Simulation summary

1. H<sub>2</sub>S adsorbate on hydroxylated monoclinic HfO<sub>2</sub>(-111) with surface densities of 2.3 nm⁻² terminal OH, 2.3 nm⁻² bridging OH and 2.3 nm⁻² H<sub>2</sub>O, coverage 0.76 per nm², reacted: split into SH (on Hf) and H (on O), 1 S-H bond opened: HSE06-D3//r²SCAN+rVV10 (remark: not checked against measurements; other products may be lower) energy of reactive adsorption from the gas phase, negative for exothermic adsorption -0.91 eV
2. AlMe2Cl adsorbed on α-cristobalite SiO2(101) with 4.9 Cl per nm², coverage 0.61 per nm², reacted: split into AlCH3Cl2 (with Cl from the surface, on Cl) and CH3 (on Si), 1 Al-C bond opened: rev-vdW-DF2//r²SCAN+rVV10 (remark: not checked against measurements; counts from the monomer, though the vapour can be largely dimers; other products may be lower) energy of reactive adsorption from the gas phase, negative for exothermic adsorption -1.24 eV
3. GaMe3 adsorbed on Ge(100)-(2×1), with one H on each dimer atom, coverage 0.78 per nm², reacted: split into GaC2H6 (on Ge) and CH3 (on Ge), 1 Ga-C bond opened: r²SCAN+rVV10 (remark: not checked against measurements; other products may be lower) energy of reactive adsorption from the gas phase, negative for exothermic adsorption -0.57 eV
4. adsorption of AlCl3 on fluorinated wurtzite ZnO(0001) carrying 5.6 bridging F per square nanometre, coverage 0.92 per nm², reacted: split into AlCl2 (on F and Zn) and Cl (on Zn), 1 Al-Cl bond opened: HSE06-D3//r²SCAN+rVV10 (remark: not checked against measurements; the slab has an unscreened polarization field; counts from the monomer, though the vapour can be largely dimers; other products may be lower) energy of reactive adsorption from the gas phase, negative for exothermic adsorption -4.30 eV
5. EtSH adsorbed on bare AlN(10-10), coverage 1.08 per nm², reacted: split into C2H5S (on Al) and H (on N), 1 S-H bond opened: HSE06-D3//r²SCAN+rVV10 (remark: not checked against measurements; other products may be lower) energy of reactive adsorption from the gas phase, negative for exothermic adsorption -3.29 eV
6. ZnEt2 adsorbed on bare GaN(10-10), coverage 0.55 per nm², reacted: split into ZnC2H5 (on N) and C2H5 (on Ga), 1 Zn-C bond opened: ωB97M-V//r²SCAN+rVV10 (remark: not checked against measurements; other products may be lower) energy of reactive adsorption from the gas phase, negative for exothermic adsorption -2.86 eV
7. AlMe3 adsorbed on bare rutile SnO2(110), coverage 0.78 per nm², reacted: split into AlCH3 (on O) and C2H6 (unbound), 2 Al-C bonds opened and 1 C-C bond formed: rev-vdW-DF2//r²SCAN+rVV10 (remark: not checked against measurements; electrons probably enter the slab's conduction band, so it's sensitive to the cell and method; depends on the slab's thickness; counts from the monomer, though the vapour can be largely dimers; other products may be lower) energy of reactive adsorption from the gas phase, negative for exothermic adsorption -4.29 eV
8. CO<sub>2</sub> on the Ti-ended clean TiN(111) slab, coverage 1.08 per nm², reacted: split into CO (on Ti) and O (on Ti), 1 C-O bond opened: r²SCAN+rVV10 (remark: this method missed its lab check; the slab's magnetism is unchecked; the slab's magnetism is probably much exaggerated; other products may be lower) energy of reactive adsorption from the gas phase, negative for exothermic adsorption -5.86 eV
9. SiF<sub>2</sub> on clean α-Al<sub>2</sub>O<sub>3</sub>(0001), coverage 0.73 per nm², reacted: split into Si (on O) and 2 × F (on Al), 2 Si-F bonds opened: ωB97M-V//r²SCAN+rVV10 (remark: not checked against measurements; other products may be lower) energy of reactive adsorption from the gas phase, negative for exothermic adsorption -3.61 eV
10. MeSO3H adsorbed on hydroxylated anatase TiO2(001), with 4.7 terminal OH per nm², coverage 0.78 per nm², reacted: split into CH3SO3 (on Ti) and H (on O), 1 O-H bond opened: RPBE-D3//r²SCAN+rVV10 (remark: not checked against measurements; the real surface's reconstruction is left out; other products may be lower) energy of reactive adsorption from the gas phase, negative for exothermic adsorption -1.00 eV
11. Cl2 adsorbed on bare Rh(111), coverage 1.01 per nm², reacted: split into 2 × Cl (on Rh), 1 Cl-Cl bond opened: rev-vdW-DF2 (remark: the same calculation in r2SCAN+rVV10 missed its lab check) energy of reactive adsorption from the gas phase, negative for exothermic adsorption -4.32 eV
12. AlEt3 adsorbed on Mo(110), with half a layer of O in threefold hollows (2×1), coverage 0.89 per nm², reacted: split into AlC4H10 (on O) and C2H5 (on Mo), 1 Al-C bond opened: r²SCAN+rVV10 (remark: not checked against measurements; counts from the monomer, though the vapour can be largely dimers; other products may be lower) energy of reactive adsorption from the gas phase, negative for exothermic adsorption -2.99 eV
13. O<sub>2</sub> adsorbed on Co(0001) precovered with 1 ML H in fcc hollows, coverage 1.19 per nm², reacted: O2H (with H from the surface, on Co): rev-vdW-DF2 (remark: not checked against measurements; other products may be lower) energy of reactive adsorption from the gas phase, negative for exothermic adsorption -1.02 eV
14. HfCl<sub>4</sub>/Si(111):F, with each top-layer Si bonded to a single F, coverage 0.87 per nm², reacted: split into HfFCl3 (with F from the surface, on F) and Cl (on Si), 1 Hf-Cl bond opened: RPBE-D3//r²SCAN+rVV10 (remark: not checked against measurements; an idealized termination; other products may be lower) energy of reactive adsorption from the gas phase, negative for exothermic adsorption -0.21 eV
15. Hf(OtBu)4 adsorbed on W(110), with half a layer of O in threefold hollows (2×1), coverage 0.59 per nm², reacted: split into HfC12H27O3 (on O) and C4H9O (on W), 1 Hf-O bond opened: rev-vdW-DF2 (remark: not checked against measurements; other products may be lower) energy of reactive adsorption from the gas phase, negative for exothermic adsorption -1.60 eV
16. AsH<sub>3</sub>/(2×2)-O/Ru(0001) with a quarter monolayer of hcp-site O, coverage 0.99 per nm², reacted: split into As (on Ru) and 3 × H (on Ru), 3 As-H bonds opened: rev-vdW-DF2 (remark: not checked against measurements; other products may be lower) energy of reactive adsorption from the gas phase, negative for exothermic adsorption -2.96 eV
17. NO on clean C54-TiSi<sub>2</sub>(001), coverage 0.64 per nm², reacted: split into N (on Si and Ti) and O (on Si and Ti), 1 N-O bond opened: rev-vdW-DF2 (remark: not checked against measurements; the thin slab distorts; the surface is metastable, as it has a lower form; other products may be lower) energy of reactive adsorption from the gas phase, negative for exothermic adsorption -6.53 eV
18. O<sub>2</sub> on NH<sub>2</sub>/NH-covered amorphous Si<sub>3</sub>N<sub>4</sub> (4.3 and 4.3 per nm², respectively), coverage 0.86 per nm², reacted: split into O (on N) and O (on Si), 1 O-O bond opened: HSE06-D3//r²SCAN+rVV10 (remark: not checked against measurements; one small patch, and a learned potential made the glass; the surface is metastable, as it has a lower form; other products may be lower) energy of reactive adsorption from the gas phase, negative for exothermic adsorption -0.11 eV
19. Hf(NEtMe)4 adsorbed on hydroxylated bixbyite Y2O3(111), with 3.1 bridging OH per nm², coverage 0.52 per nm², reacted: HfC12H33N4 (with H from the surface, on O and Y): rev-vdW-DF2//r²SCAN+rVV10 (remark: not checked against measurements; other products may be lower) energy of reactive adsorption from the gas phase, negative for exothermic adsorption -1.82 eV
20. benzotriazole adsorbed on hydroxylated monoclinic ZrO2(-111), with 4.5 bridging OH per nm², coverage 0.75 per nm², reacted: split into C6H4N3 (on Zr) and H (on O), 1 N-H bond opened: rev-vdW-DF2//r²SCAN+rVV10 (remark: not checked against measurements; other products may be lower) energy of reactive adsorption from the gas phase, negative for exothermic adsorption -1.90 eV
21. SiMe3(NHSiMe3) adsorbed on bare θ-TaN(0001), ending in Ta, coverage 1.12 per nm², reacted: split into Si2C5H16N (on Ta), CH2 (on Ta) and H (on Ta), 1 Si-C and 1 C-H bonds opened: vdW-DF2 (remark: the same calculation in r2SCAN+rVV10 missed its lab check; the surface is metastable, as it has a lower form; other products may be lower) energy of reactive adsorption from the gas phase, negative for exothermic adsorption -2.85 eV
22. HBr on Ir(111) with one fcc-hollow O per four surface Ir atoms in a (2×2) arrangement, coverage 0.98 per nm², reacted: split into Br (on Ir) and H (on O), 1 Br-H bond opened: rev-vdW-DF2 (remark: not checked against measurements; other products may be lower) energy of reactive adsorption from the gas phase, negative for exothermic adsorption -1.28 eV
23. MoF<sub>6</sub>/β-Ga<sub>2</sub>O<sub>3</sub>(010) (clean surface), coverage 0.73 per nm², reacted: split into MoF4 (on Ga and O) and 2 × F (on Ga), 2 Mo-F bonds opened: ωB97M-V//r²SCAN+rVV10 (remark: not checked against measurements; the surface is metastable, as it has a lower form; other products may be lower) energy of reactive adsorption from the gas phase, negative for exothermic adsorption -5.18 eV
24. H<sub>2</sub>S on the bare, symmetric-dimer (2×1)-reconstructed diamond(100) surface, coverage 0.99 per nm², reacted: split into SH (on C) and H (on C), 1 S-H bond opened: rev-vdW-DF2//r²SCAN+rVV10 (remark: the same calculation in r2SCAN+rVV10 missed its lab check; other products may be lower) energy of reactive adsorption from the gas phase, negative for exothermic adsorption -2.43 eV
25. HfCp2Me2 adsorbed on bare α-MoO3(010), coverage 0.77 per nm², reacted: its Hf on 1 O, rearranged, and in the adsorbate 1 Hf-C bond opened and 1 Hf-H and 1 C-C bonds formed: rev-vdW-DF2//r²SCAN+rVV10 (remark: not checked against measurements; electrons probably enter the slab's conduction band, so it's sensitive to the cell and method; other products may be lower) energy of reactive adsorption from the gas phase, negative for exothermic adsorption -3.26 eV
26. H<sub>2</sub>O adsorbed on bare 4H-SiC(11-20), coverage 0.93 per nm², reacted: split into OH (on Si) and H (on C), 1 O-H bond opened: rev-vdW-DF2//r²SCAN+rVV10 (remark: the same calculation in r2SCAN+rVV10 missed its lab check; other products may be lower) energy of reactive adsorption from the gas phase, negative for exothermic adsorption -3.28 eV